Simulation summary

compound, symmetry, case, theory, remark, migration energy for three-dimensional diffusion [eV], "highest transition-state energy among the impurity hops, referenced to the ground-state impurity–vacancy complex [eV]", solute–vacancy binding energy (positive = attractive) [eV]
hafnium (Hf), #194, "K diffusion by exchange with a vacancy, on Hf's site, paired with a vacancy of Hf", RPBE on r2SCAN geometries, not checked against measurements, 1.24, 1.24, 0.64